Task: estimate the revTPSS result for 4H-SiC in P63mc (started as P63mc) (remark: doubtful: it includes the strain energy of another functional's geometry).
Answer: E − E(P3m1) -0.51 meV/atom